Computed values

Compound	Case	Method	Remark	Shift of the vacuum level by the adsorbate (relative to the adsorbate-free surface) [eV]
α-cristobalite SiO2(101) slab with single (Q3) silanols at a coverage of 4.9 nm⁻²	adsorbed product of the step B-O-H* + Hf(NMe2)4 → B-O-Hf(NMe2)3* + HNMe2 (earlier: BCl3 binds at O-H and loses Cl as HCl, then H2O replaces the grafted group's Cl with OH, releasing HCl (twice)), adsorbed at an areal density of 0.61/nm²	r²SCAN on r²SCAN+rVV10 geometries	the product may have lower forms	-0.34